{"compound": "CoAsS", "space_group": "Pmn2_1", "observed": "CoAsS (cobaltite, Pca21): band gap = 0.75 eV (298 K)", "method": "HSE06", "calculated E_gap [eV]": 0.82}
{"compound": "Mn3Si", "space_group": "Fm-3m", "system": "Au substituting for Si, 1 in 8", "method": "r2SCAN", "remark": "doubtful: the cells may be in different spin or electronic states, so their differences needn't come from the stated change", "density of states within about 0.4 eV of the Fermi energy [states/eV per atom]": 0.770, "electron spin polarization in an energy window around EF [%]": -40.02, "total spin moment per cell [μ_B]": 27.12, "largest on-site spin moment [μ_B]": 3.382}
{"compound": "CaMg2CdSe4", "space_group": "I4/mmm", "method": "PET-MAD-S 1.6 (machine-learned potential)", "C44 [GPa]": 34.88, "Poisson's ratio (Hill)": 0.252, "isotropic aggregate VP [km/s]": 4.869, "polycrystalline transverse sound velocity [km/s]": 2.802, "Debye temperature derived from elastic moduli [K]": 327.1}
{"compound": "RbKCd2As2", "space_group": "P-3m1", "system": "(11-20) surface, 9.0 Å film", "method": "PBEsol", "γ_surf [J m-2]": 0.46}
{"compound": "ZnTe", "space_group": "R-3m", "system": "sheet, 2 layers", "method": "rSCAN", "electron band mass [m_0]": 0.11}
{"compound": "alpha-Sn", "method": "LDA", "density of states within about 0.4 eV of the Fermi energy [states/eV per atom]": 0.096}
{"compound": "GeSe2", "space_group": "P3_121", "observed": "GeSe2 (phase not stated): formation enthalpy = -93.2 kJ/mol, or -0.32198 eV/atom (298.15 K)", "method": "PBEsol", "E_form [eV atom⁻¹]": -0.15}
{"compound": "Cs2PbSbH", "space_group": "P21/m", "system": "(010) surface, 7.0 Å film", "method": "rMS-RPBEl", "E_vac − E_CBM [eV]": 1.86}
{"compound": "Y3Rh2NiIn3", "space_group": "P-62m", "method": "PBEsol", "bulk modulus K [GPa]": 105}
{"compound": "SrZn2Al5", "space_group": "Immm", "system": "Tl(Al) (7-fold site), substitution level 1/20", "method": "r2SCAN", "density of states within about 0.4 eV of the Fermi energy [states/eV per atom]": 0.258}
{"compound": "Y2Ag2Sn", "space_group": "P4/mbm", "method": "PET-OMat-S (machine-learned potential)", "lowest optical phonon frequency at Γ (imaginary shown as negative) [cm^-1]": 46.66}
{"compound": "Ti5Se4", "space_group": "I4/m", "system": "Bi(Ti) (7-fold site), dopant: Bi, 20%", "method": "r2SCAN", "average distance from the dopant site to its 7 nearest neighbors [angstrom]": 3.097, "atomic volume change ΔΩ/Ω0 [%]": 21.34}
{"compound": "Ag2In5Sn", "space_group": "Cm", "method": "HSE06", "density of states within about 0.2 eV of the Fermi energy [states/eV per atom]": 0.337}
{"compound": "Nb3Ir4Zn", "space_group": "P4/mmm", "system": "Ru(Ir) (next to 4 Ir and 8 Nb), substitution level 1/16", "method": "r2SCAN+rVV10", "substitutional energy [eV]": 0.89}
{"compound": "Y2CoAl", "space_group": "P4/mmm", "method": "r2SCAN-L", "density of states within about 0.2 eV of the Fermi energy [states/eV per atom]": 0.503, "Fermi-surface average of vF [10⁵ m/s]": 3.942, "electron spin polarization in an energy window around EF [%]": 4.97, "largest on-site spin moment [μ_B]": 1.395}
{"compound": "MgCoF5", "space_group": "C2/c", "system": "Au(Mg), substitution level 1/8", "method": "r2SCAN", "remark": "not the ground state", "unit cell dimension a [angstrom]": 8.427, "length of lattice vector b [angstrom]": 6.149, "cell length c [angstrom]": 7.331, "average distance from the dopant site to its 5 nearest neighbors [angstrom]": 2.164, "atomic volume change ΔΩ/Ω0 [%]": 1.944}